Computed values

Pd7SnP2(1 1 0) surface (Fmmm, no. 69) (4.0 Å film) was studied in HSE06 (remark: doubtful), where its DOS within ~0.2 eV of EF equals 0.371 states/eV per atom.
MgHfCuZn (F-43m) was studied in r²SCAN, where its DOS within ~0.2 eV of EF equals 0.370 states/eV per atom and its average Fermi velocity equals 6.755 10⁵ m/s.
NbMo8(1 1 0) surface (I4/mmm, no. 139) (20.0 Å film) was studied in PBEsol, where its DOS within ~0.2 eV of EF equals 0.679 states/eV per atom.
TiNb2V(1 1 0) surface (F-43m, no. 216) (9.0 Å film) was studied in BEEF-vdW, where its DOS within ~0.2 eV of EF equals 1.657 states/eV per atom, its spin polarization near EF equals -5.51 % and its maximum local spin moment equals 1.670 μB.
Within PBEsol, tetragonal molybdenum monoboride(1 0 0) surface (7.8 Å film) is found to have a DOS within ~0.2 eV of EF of 0.702 states/eV per atom.
LiBa2RuO6(1 1 0) surface (Fm-3m, no. 225) (11.3 Å film) was studied in PBEsol, where its DOS within ~0.2 eV of EF equals 0.527 states/eV per atom, its spin polarization near EF equals 42.10 % and its maximum local spin moment equals 0.439 μB.
Within r²SCAN, Y2CuSe (Cmcm) is found to have a DOS within ~0.2 eV of EF of 0.570 states/eV per atom.
Within LDA, the (100) surface of SrMg2PtIn (I4mm) (8.7 Å film) is found to have a DOS within ~0.2 eV of EF of 0.594 states/eV per atom.